Calculated properties

crystal  space group  method  B0 [GPa]
MoZn2Al  I4/mmm  DFT-PBEsol  145
CoNi₃Be₅  Cmmm, no. 65  DFT (r2SCAN)  193
GaAl(H₂S)BrCl₅·H₂O  P1, no. 1  r2SCAN+rVV10  9
LiMnCuAl  F4̄3m, no. 216  DFT (r2SCAN)  92
Mn₂Ni₈Ga₃Al₂Si  P4mm, no. 99  DFT (r2SCAN)  176
D019 Ti₃In  -  DFT-PBEsol  118
Pb₂MgMoO₆  Fm3̄m, no. 225  r2SCAN+U  146
MgAgGa  Pnma, no. 62  DFT (r2SCAN)  70